When MgSn$_{2}$O$_{5}$ in Cmcm, orthorhombic is calculated with HSE06 hybrid DFT, the calculated least direct gap is 3.83 eV, the density is 5.49 g/cm³ and the energy above competing phases is 46 meV/atom. We ran r2SCAN+rVV10 on CsRbBa$_{3}$PtHfTa$_{2}$O$_{13}$ in Cmcm, orthorhombic and found that its formation energy is -2.91 eV/atom. We ran DFT-LDA on Pd$_{4}$Te in P$\bar{4}$2$_{1}$c, tetragonal and found that its density is 11.34 g/cm³, its energy above competing phases is 70 meV/atom and its states at Fermi level is 0.39 per eV per atom. In the lab, Pd4Te (primitive cubic) shows a density of 11.4 g/cm³ (pycnometry). We ran r2SCAN+rVV10 on NaAlTe$_{2}$ in I$\bar{4}$2d, tetragonal and found that its formation energy is -0.80 eV/atom. We ran r2SCAN meta-GGA on K$_{2}$Cu$_{2}$HfTe$_{4}$ in C222, orthorhombic and found that its electronic permittivity by r2SCAN is 6.13. We ran r2SCAN+rVV10 on Rb4LiSc2CuP4 in P-42m and found that its formation energy is -0.86 eV/atom. We ran RPBE on the (001) surface of WNi5Cu3 in Pmmn (remark: on (001), O next to Cu, H to Cu and Ni) and found that its barrier to splitting gaseous H2O in RPBE is 0.76 eV, its barrier to splitting adsorbed H2O in RPBE is 0.98 eV, its transition-state energy for splitting H2O in RPBE is 0.76 eV and its energy of H2O's fragments side by side in RPBE is -0.06 eV. When monoclinic thallium thiogallate is calculated with r2SCAN meta-GGA, the volume is 25.2 Å³/atom.